Computed values

With WC, we obtain for AgAu2Sn in Cmc21 (remark: doubtful) a DOS within ~0.2 eV of EF of 0.348 states/eV per atom.
Calculations on Al4GaIr5 in P4/mmm with HSE06 yield a DOS within ~0.2 eV of EF of 0.170 states/eV per atom, a VRH shear modulus G of 125.1 GPa, an aggregate Young's modulus Y (VRH) of 322.7 GPa, an elastic constant C11 of 411.6 GPa, an elastic constant C12 of 177.2 GPa and an elastic constant C13 of 180.2 GPa.